crystal & space group & functional & zone efficiency of a planar lens at 633 nm [%] \\
\hline
La$_{13}$Bi$_{11}$O$_{24}$Se$_{12}$ & Amm2, No. 38 & Meep, on r²SCAN with the gap of HSE06 & 71 \\
ZnRuS$_4$ & P2$_1$/c, No. 14 & Meep, on r²SCAN with the gap of HSE06 & 69 \\